DFT (LDA) predicts that a (0001) slab of Ni3Co (No. 194) (t_film = 8.0 Å) (remark: doubtful: it includes the strain energy of another functional's geometry) has a specific surface energy of 2.49 J/m².
DFT (LDA) gives the neutral point defect Va(Se) in yttrium monoselenide (YSe) (No. 139) (-2% biaxial (001) strain, 32-atom supercell, Y-rich conditions) (remark: doubtful: it includes the strain energy of another functional's geometry) a formation energy E_f of 0.11 eV.